Computed values

ZnIn2 (#140), (101) face, 4.4 Å film; DFT (PBE); electronic DOS in a window of about ±0.2 eV centered on the Fermi energy: 0.605 states/eV per atom
AuAg3 (#194); PW91; electronic DOS in a window of about ±0.2 eV centered on the Fermi energy: 0.284 states/eV per atom
body-centered cubic Au, (110) face, 11.5 Å film; WC; electronic DOS in a window of about ±0.2 eV centered on the Fermi energy: 0.308 states/eV per atom
Hf4CN (Cmmm), (010) surface, 7.6 Å film; DFT (PBE); electronic DOS in a window of about ±0.2 eV centered on the Fermi energy: 0.834 states/eV per atom
L12 PdPt3, (111) face, 9.1 Å film; DFT (PBE) (remark: doubtful); electronic DOS in a window of about ±0.2 eV centered on the Fermi energy: 1.868 states/eV per atom
Ag, (0001) surface slab, about 7 Å thick, with Au for the outermost Ag; RPBE; electronic DOS in a window of about ±0.2 eV centered on the Fermi energy: 0.309 states/eV per atom
Heusler Ni2MnSn (Fm-3m), (110) surface, 4.2 Å film; DFT (PBEsol); electronic DOS in a window of about ±0.2 eV centered on the Fermi energy: 0.795 states/eV per atom; near-EF spin polarization: -18.61 %; largest atomic spin magnetic moment: 3.577 Bohr magnetons
RuNiAl2 (#123), (110) face, 10.5 Å film; DFT (PBE); electronic DOS in a window of about ±0.2 eV centered on the Fermi energy: 0.534 states/eV per atom
TaWC (#156), (11-20) face, 6.1 Å film; r2SCAN+rVV10; electronic DOS in a window of about ±0.2 eV centered on the Fermi energy: 0.592 states/eV per atom
HfTiN (#31), (100) face, 6.3 Å film; DFT (PBE); electronic DOS in a window of about ±0.2 eV centered on the Fermi energy: 1.002 states/eV per atom
face-centered cubic Pd; PBE+SOC; electronic DOS in a window of about ±0.2 eV centered on the Fermi energy: 2.057 states/eV per atom; average band velocity magnitude at EF: 2.882 10⁵ m/s
NbWGe2Si2, (100) surface slab, about 12 Å thick (on the ordered crystal's own axes); rev-vdW-DF2; electronic DOS in a window of about ±0.2 eV centered on the Fermi energy: 0.532 states/eV per atom